Calculations on Ba-substituted Pbca Hf0.5Zr0.5O2 (antipolar orthorhombic), Ba/(all cations) = 6.25%, compensating O vacancy site fraction = 3.12% (Hf15Zr15Ba2O62 SQS supercell, one configuration, matched to the polar phase's (111) plane at 0% biaxial strain, own lowest-energy orientation) with r2SCAN meta-GGA (remark: not checked against measurements) yield a total energy relative to the ferroelectric orthorhombic (Pca2_1) film of -22.3 meV per formula unit. Calculations on a coherent, periodic (110) multilayer of perovskite-phase SrTiO3 and SrHfO3 (2/2 superlattice, fully relaxed, space group Pc, pseudocubic axes with a ≤ b, single domain, 0 K, clamped strain) with DFT-LDA (remark: the same calculation in r2SCAN+rVV10 missed its lab check; the cell is polar, so this may be a frozen ferroelectric's response; omits the quantum motion that keeps real SrTiO3 non-polar) yield a smallest principal value of the zero-frequency dielectric tensor of 32.2, an intermediate principal static dielectric constant of 52.6 and a largest principal zero-frequency dielectric constant of 61.1. With r2SCAN+rVV10, we obtain for the band of the symmetric Ge-H stretch of GeH3 bonded to Ge (one mode per cell) at the reacting site after the step GeH4(g) → GeH3* + H* (at the two atoms of one dimer (bare Ge and bare Ge)) on clean Ge(001)-2×1 (2.6 nm² cell) (remark: the product may have lower forms) a band position (harmonic approximation) of 2114 cm-1, an anharmonic wavenumber estimated from a Morse potential of 2036 cm-1 and a vibrational wavenumber in the harmonic approximation with hydrogen exchanged for deuterium of 1499 cm-1. Calculations on the aqueous cleavage of the Si-Si bond of SiH(OSiH3)(SiH3)-SiH3 (a cluster model of silicon's native oxide) by HF2⁻ with NH4⁺ (3 extra explicit H2O, [preassociated etchant] = 1 M, associative mechanism) with ωB97M-V/SMD//B3LYP-D4 (remark: this method missed its lab check; B3LYP-D4 and ωB97M-V disagree, so the saddle may be misplaced) yield a gas-phase electronic contribution to ΔG‡ at 25 °C of 81.1 kJ/mol, a contribution of implicit solvation to the free energy of activation at 25 °C of -60.4 kJ/mol, a ΔZPVE term in ΔG‡ (25 °C) of 5.6 kJ/mol, a thermal enthalpy component of the free energy barrier at 25 °C of 0.4 kJ/mol and a −TΔ‡S (25 °C) of 53.3 kJ/mol.